Simulation summary

We ran PBEsol on HSE06 geometries on the complex formed by a H interstitial defect and B on the Al site in wurtzite aluminum nitride (space group P6₃mc, no. 186) (charge 0, spin 1/2, about Cs symmetry, nucleus: Al with 4 N at 1.87 to 1.90 Å, 4.78 Å from the atom with the most spin, mean of 2 alike) (remark: this charge is never the stable one; the isotropic part lacks core polarization) and found that its ²⁷Al isotropic hyperfine coupling constant is 16.8 MHz and its ²⁷Al dipolar hyperfine coupling b (A∥ = a_iso + 2b) is 0.74 MHz.
When Na on the Al site in corundum (alumina) (charge -1, spin 1/2, about C1 symmetry, nucleus: Al with 6 O at 1.86 to 1.97 Å, 2.92 Å from the atom with the most spin) is calculated with r2SCAN on HSE06 geometries (remark: the isotropic part lacks core polarization), the ²⁷Al isotropic hyperfine coupling constant is -7.07 MHz and the ²⁷Al dipolar hyperfine coupling b (A∥ = a_iso + 2b) is 0.62 MHz.